We ran TASK on interstitial O near the interface of amorphous HfO2 on amorphous In3GaZn2O8 (1.8 Å into the amorphous In3GaZn2O8 from interface 1, bonded to 1 Hf + 1 In + 1 O at charge +2, bonded to 2 Hf + 1 Zn at charge -2) (remark: one site in one model; one charge is only metastable; its depth differs with its charge; the same calculation in HSE06 missed its lab check) and found that its transition level above valence band of amorphous In3GaZn2O8 (+2/+1) is -1.66 eV.
When W on In's site near the interface of amorphous Al2O3 on amorphous In3GaZn2O8 (0.3 Å into the amorphous In3GaZn2O8 from interface 1) is calculated with TASK (remark: one site in one model; one charge is only metastable; the glass itself may hold the carrier; the same calculation in HSE06 missed its lab check), the transition level above valence band of amorphous In3GaZn2O8 (+3/+2) is 2.12 eV.